DFT (PBEsol) predicts that a TiW$_{2}$Co(100) slab in Fm$\bar{3}$m, cubic has a WF of 4.3 eV.
DFT (r2SCAN) gives Mn$_{4}$AlSnGe in P4mm, tetragonal (remark: the magnetic order is undecided) a maximum local magnetic moment of 4.07 Bohr magnetons, a μ_0M_s of 0.41 T, an absolute DOS spin polarization at E$_{F}$ of 4 % and an E(lowest non-FM order) − E(FM) of -46 meV per magnetic atom.